## Bi4Ti in C2/c, no. 15, hafnium on the titanium site, 1 out of 6
PET-OMat-S (machine-learned potential) results
energy of substitution: 0.1 eV

## Al4Ga2PdLa in P4/mmm, no. 123, copper on the palladium site, 1 out of 4
MACE-MPA-0 (machine-learned potential) results
energy of substitution: 1.4 eV